| compound | system | theory | remark | energy of the +1/-1 transition level relative to the valence-band edge of ZnO [eV] | trap depth below the ZnO conduction band edge, +1/-1 transition [eV] | +1/-1 trap level above the valence band edge of amorphous Al2O3 [eV] | CTL (+1/-1) depth below the a-Al2O3 CBM [eV] |
|---|---|---|---|---|---|---|---|
| interstitial H near the interface of amorphous Al2O3 on ZnO(11-20) | 4.2 Å into the amorphous Al2O3 from interface 2, bonded to 1 O at charge +1, bonded to 1 Al at charge -1 | HSE06 | one site in one model; one charge is only metastable; includes a wider rearrangement of the stack; not converged with the cell's size; this method missed its lab check | 3.77 | -1.25 | 4.10 | 1.34 |